Simulation summary

crystal	space group	system	functional	remark	cleavage energy [J/m2]
Ga6Se5S	Cm, no. 8	isolated sheet, 1 layer	rVV10	-	0.33
VSn2Se6	R-3, no. 148	isolated sheet, 1 layer	r2SCAN+D3(BJ)	not the ground state; doubtful: the cells may differ in a second way, such as a distortion that only some of them made, so their differences needn't come from the stated change	0.35